Calculated properties

Crystal, Space group, Method, Formation energy [eV/atom]
CsNp(AsO4)2, P-3, r²SCAN+U, -2.08